DFT results

- addition channel of the gas-phase CrO2Cl2 + HI reaction leading to CrO(OH)Cl2I: ωB97X-D3(BJ) (remark: hybrids probably favor this open-shell state too much) partial charge on the product's chromium atom (Hirshfeld scheme) 0.58 e